Simulation summary

With r2SCAN meta-GGA, we obtain for F on N's site next to a vacancy of Ga in wurtzite GaN (P63mc) (net spin 1 μB at charge 0 and 0 μB at charge -1) (remark: such energies were too low in their lab check) a vertical emission energy for radiative electron capture at charge state 0 of 0.81 eV, an E_abs for electron photoemission to the conduction band from q = -1 (vertical) of 1.64 eV, a vertical transition energy for radiative hole capture, initial charge state -1 of 0.72 eV and a vertical optical ionization energy, hole to the valence band, initial charge state 0 of 1.56 eV. With HISS, we obtain for a B substitutional on Al (BAl) in wurtzite AlN (P63mc, no. 186) (total magnetic moment 1 μB for q = +1 and 0 μB for q = 0) (remark: such values missed their lab check) a vertical emission energy for radiative electron capture at charge state +1 of 3.97 eV and a vertical optical ionization energy, hole to the valence band, initial charge state +1 of 2.64 eV. With DD-r2SCAN, we obtain for a Sr substitutional on Hf (SrHf) in monoclinic HfO2 (P21/c, no. 14) (total spin moment of 0 μB in the 0 charge state and 1 μB in the -1 charge state, with a metastable structure in the -1 charge state) (remark: one charge is never the lowest (negative U); such values missed their lab check) a vertical emission energy for radiative electron capture at charge state 0 of 0.31 eV. With DD-r2SCAN, we obtain for a Nb substitutional on Si (NbSi) in 4H-SiC (at the k site of Si, total magnetic moment 0 μ_B for q = +1 and 1 μ_B for q = 0) (remark: such values missed their lab check) a vertical emission energy for radiative electron capture at charge state +1 of 0.94 eV, an E_abs for electron photoemission to the conduction band from q = 0 (vertical) of 1.66 eV, a vertical transition energy for radiative hole capture, initial charge state 0 of 1.84 eV and a vertical optical ionization energy, hole to the valence band, initial charge state +1 of 2.57 eV. With r2SCAN meta-GGA, we obtain for a Sb substitutional on Si (SbSi) in β-Si3N4 (total spin moment of 1 μB in the 0 charge state and 0 μB in the -1 charge state, with a metastable structure in the -1 charge state) (remark: one charge is never the lowest (negative U); such energies were too low in their lab check) a vertical emission energy for radiative electron capture at charge state 0 of 0.88 eV, an E_abs for electron photoemission to the conduction band from q = -1 (vertical) of 3.08 eV, a vertical transition energy for radiative hole capture, initial charge state -1 of 1.90 eV and a vertical optical ionization energy, hole to the valence band, initial charge state 0 of 4.10 eV. Calculations on a Re substitutional on Zr (ReZr) in m-ZrO2 (total magnetic moment 1 μB for q = +2 and 2 μB for q = +1) with r2SCAN meta-GGA (remark: such energies were too low in their lab check) yield a vertical emission energy for radiative electron capture at charge state +2 of 1.79 eV and an E_abs for electron photoemission to the conduction band from q = +1 (vertical) of 3.54 eV. Calculations on a Ga vacancy (VGa) in β-Ga2O3 (C2/m, no. 12) (Ga site type: 4 × O at mean 1.84 Å, spin polarization 2 μB at q = -1 and 1 μB at q = -2, metastable minimum used for q = -1) with DD-r2SCAN (remark: one charge is never the lowest (negative U); the host also self-traps holes; such values missed their lab check) yield a vertical transition energy for radiative hole capture, initial charge state -2 of 0.97 eV and a vertical optical ionization energy, hole to the valence band, initial charge state -1 of 3.78 eV. Calculations on Zn on Si's site next to interstitial H in diamond cubic Si (Fd-3m) (net spin 1 μB at charge 0 and 0 μB at charge -1) with DD-r2SCAN (remark: such values missed their lab check) yield a vertical emission energy for radiative electron capture at charge state 0 of 0.76 eV and a vertical optical ionization energy, hole to the valence band, initial charge state 0 of 0.39 eV. Calculations on a Pb substitutional on Si (PbSi) in quartz (SiO2) (P3221, no. 154) (total magnetic moment 0 μB for q = 0 and 1 μB for q = -1) with DD-r2SCAN (remark: such values missed their lab check) yield a vertical emission energy for radiative electron capture at charge state 0 of 2.54 eV, an E_abs for electron photoemission to the conduction band from q = -1 (vertical) of 5.89 eV, a vertical transition energy for radiative hole capture, initial charge state -1 of 4.69 eV and a vertical optical ionization energy, hole to the valence band, initial charge state 0 of 8.04 eV. Calculations on a vacancy of Zn in InGaZnO4 (P2/m) (with its cations ordered, net spin 0 μB at charge 0 and 1 μB at charge -1, in a metastable form at charge 0) with HSE06 hybrid DFT (remark: one charge is never the lowest (negative U); may be a broken-symmetry spin state; such energies were too low in their lab check) yield a vertical emission energy for radiative electron capture at charge state 0 of 1.33 eV and a vertical optical ionization energy, hole to the valence band, initial charge state 0 of 1.69 eV.